First-principles data

K2O (potassium oxide) [Pnma] by mTASK -> theoretical band gap 6.84 eV
Sb2Te3 [Fmm2] by r2SCAN+D3(BJ) -> theoretical band gap 0.24 eV; vs experiment: Sb2Te3 (tetradymite, R-3m): band gap = 0.3 eV (298 K)
USbSe [P4/nmm] by PBEsol -> theoretical band gap 0.00 eV
SeTi2 [P63/mmc], keeping the Hf2Se lattice by HSEsol -> theoretical band gap 0.00 eV
RbKCuAs [P21/m] by CAM-B3LYP -> theoretical band gap 4.19 eV
ordered AlSe0.5S0.5 [R3m] by r2SCAN+rVV10 -> theoretical band gap 1.62 eV
Hf2N6V3Zr [P-62m] by HSE06 -> theoretical band gap 0.00 eV
W2C (ditungsten carbide) [P-31m], +0.8% uniaxial deformation along [0001] by TASK -> theoretical band gap 0.00 eV; vs experiment: unstrained W2C (hexagonal): band gap = 0 eV (a metal, no gap)